formula; symmetry; case; functional; nearest-neighbor distance of V on the site nearest the fault plane [angstrom]; nearest-neighbor distance of V far from the fault [angstrom]; relaxation volume Ω_rel in the bulk-like region distant from the fault [Å³]
Al; Fm-3m, #225; V substituting for Al at the unstable stacking fault for 1/6[11-2] slip on (111); r2SCAN; 2.72; 2.773; -3.1